Computed values

HgAs2 in C2/m, monoclinic was studied in r2SCAN+rVV10 (remark: has imaginary modes; without LO-TO splitting), where its maximum zone-center phonon frequency (no LO-TO splitting) equals 279 1/cm.
Within r2SCAN+rVV10, Ca3Se2S in Immm, orthorhombic (remark: without LO-TO splitting) is found to have a maximum zone-center phonon frequency (no LO-TO splitting) of 235 1/cm.